Simulation summary

1. ErPtBi [F-43m]: HSE12 D(E) averaged from about 0.2 eV below to about 0.2 eV above EF 0.022 states/eV per atom, spin polarization P close to the Fermi level -12.64 %, max. atomic spin moment ms 3.027 μ_B
2. Co3Si [Pm-3m]: AM05 D(E) averaged from about 0.2 eV below to about 0.2 eV above EF 1.417 states/eV per atom, average vF 1.936 10⁵ m/s, spin polarization P close to the Fermi level -29.37 %, max. atomic spin moment ms 0.347 μ_B
3. SnGe [P3m1]: vdW-DF3-opt1 D(E) averaged from about 0.2 eV below to about 0.2 eV above EF 0.158 states/eV per atom
4. Sc3Au2Zn [P4/mmm]: hybrid DFT (HSE06) D(E) averaged from about 0.2 eV below to about 0.2 eV above EF 0.521 states/eV per atom, arithmetic mean of the Voigt and Reuss shear moduli 47.14 GPa, VRH-averaged elastic modulus E 121.9 GPa, C11 143.1 GPa, C12 78.57 GPa, C13 78.79 GPa